{"formula": "the aqueous cleavage of the Si-H bond of Si(SiH3)(PH2)(OH)-H (a cluster model of silicon with phosphorus) by HF", "case": "3 further explicit waters, etchant at 1 mol/L, associative path", "xc": "ωB97M-V/C-PCM//B3LYP-D4", "remark": "this method missed its lab check; the change with temperature is unreliable", "log10 of the pseudo-first-order Eyring rate constant per bond in s⁻¹ at 80 °C and 1 mol/L etchant": 1.2}
{"formula": "aqueous cleavage of the Ge-Ge bond of GeH2(GeH3)-GeH3 (a cluster model of germanium) by HF with H3O⁺", "case": "reactants plus 3 explicit H2O, preformed etchant complex conc. 1 M, direct non-adduct route", "xc": "PBE0-D3(BJ)/SMD//B3LYP-D4", "remark": "this method missed its lab check; the change with temperature is unreliable; ωB97M-V's barriers for Ge and SiGe are far above those from measured etch rates", "base-10 logarithm of the per-bond Eyring rate in s⁻¹ at 80 °C and a pre-associated etchant concentration of 1 mol L⁻¹": -15.0}
{"formula": "aqueous-phase Ge–O bond scission by F⁻ in the Ge(OH)3-OSi(OH)3 model cluster for the oxide of SiGe", "case": "explicit solvation by 3 further H2O, 1 mol dm⁻³ etchant, by an associative mechanism", "xc": "LC-ωPBE-D3(BJ)/SMD//B3LYP-D4", "remark": "this method missed its lab check; the change with temperature is unreliable", "log10 of the pseudo-first-order Eyring rate constant per bond in s⁻¹ at 80 °C and 1 mol/L etchant": 2.0}
{"formula": "wet-etch step in which H3PO4 in water breaks the Si-O bond of the SiO2 cluster model Si(OSiH3)2(OH)-OH", "case": "explicit solvation by 3 further H2O, 1 mol dm⁻³ etchant, by an associative mechanism", "xc": "PBE0-D3(BJ)/SMD//B3LYP-D4", "remark": "this method missed its lab check; the change with temperature is unreliable", "log10 of the pseudo-first-order Eyring rate constant per bond in s⁻¹ at 80 °C and 1 mol/L etchant": 2.0, "log10 of the pseudo-first-order Eyring rate constant per bond in s⁻¹ at 160 °C and 1 mol/L etchant": 2.0}
{"formula": "cleavage of the Ge–Ge bond in GeH2(GeH3)-GeH3 (Ge cluster model) by HF in aqueous solution", "case": "reactants plus 3 explicit H2O, etchant conc. 1 M, direct non-adduct route", "xc": "PBE0-D3(BJ)/SMD//B3LYP-D4", "remark": "this method missed its lab check; the change with temperature is unreliable; ωB97M-V's barriers for Ge and SiGe are far above those from measured etch rates", "log10 of the pseudo-first-order Eyring rate constant per bond in s⁻¹ at 80 °C and 1 mol/L etchant": -12.6}
{"formula": "the aqueous cleavage of the Ga-N bond of Ga(OH)2(H2O)-NHGa(OH)2(H2O) (a cluster model of GaN) by Cl⁻", "case": "3 further explicit waters, etchant at 1 mol/L, a path on which the metal first binds the new group", "xc": "ωB97M-V/C-PCM//B3LYP-D4", "remark": "this method missed its lab check; the change with temperature is unreliable; the metal has fewer neighbors than in many solids, so may react far more easily than its film; the metal may hold too few waters; ωB97M-V's barriers on metals are below measured ones; forms with a further bridge, which can be much lower, were left out", "log10 of the pseudo-first-order Eyring rate constant per bond in s⁻¹ at 80 °C and 1 mol/L etchant": 6.0}
{"formula": "neutral In–P bond hydrolysis in In(OH)2(H2O)–PH2 (InP cluster model) in water", "case": "neat H₂O, hydrolytic route, 2 added explicit H₂O", "xc": "PBE0-D3(BJ)/SMD//B3LYP-D4", "remark": "this method missed its lab check; the change with temperature is unreliable; the metal has fewer neighbors than in many solids, so may react far more easily than its film; the metal may hold too few waters; ωB97M-V's barriers on metals are below measured ones", "log10 of the pseudo-first-order Eyring rate constant per bond in s⁻¹ at 80 °C in pure water": 0.5, "log10 of the pseudo-first-order Eyring rate constant per bond in s⁻¹ at 160 °C in pure water": 1.0}
{"formula": "Ge-H scission by HF2⁻ (aq., GeH(SiH3)F-H cluster for SiGe)", "case": "explicit solvation by 3 further H2O, 1 mol dm⁻³ etchant, by an associative mechanism", "xc": "LC-ωPBE-D3(BJ)/SMD//B3LYP-D4", "remark": "this method missed its lab check; the change with temperature is unreliable; ωB97M-V's barriers for Ge and SiGe are far above those from measured etch rates", "log10 of the pseudo-first-order Eyring rate constant per bond in s⁻¹ at 80 °C and 1 mol/L etchant": -7.2}